Calculated properties

- Cmcm ScGe(001) on R3m Sb2TeSe2(0001): r2SCAN+rVV10 (remark: this method failed a lab check: work of separation) W_sep 0.767 J m⁻²
- GdAlO3(001)/NdGaO3(100): r2SCAN+rVV10 W_sep 3.82 J m⁻², shortest interatomic distance across the interface 1.86 angstrom, dipole potential step across the interface -0.00379 eV
- CaF2(110)/SiC(110) [F-43m]: r2SCAN+rVV10 W_sep 1.17 J m⁻², shortest interatomic distance across the interface 1.70 angstrom, dipole potential step across the interface -3.17 eV
- Ir(110)/Co2MnGa(110): r2SCAN+rVV10 W_sep 5.33 J m⁻², shortest interatomic distance across the interface 2.52 angstrom, contact potential 0.0993 eV